Simulation summary

## α-cristobalite SiO2(101) with 4.9 single silanols per nm², band of the rock of CH3 bonded to C (mixed with the rock of CH2 bonded to C and Ru; the higher in wavenumber of 2 such; one mode per cell) at the reacting site after the step O-H* + Ru(EtCp)(dmpd) → O-Ru(dmpd)* + EtCpH (dmpd = 2,4-dimethylpentadienyl), 1.6 nm² cell
r2SCAN+rVV10 results
remark: the product may have lower forms
relative contribution of the named vibration to the band: 31 %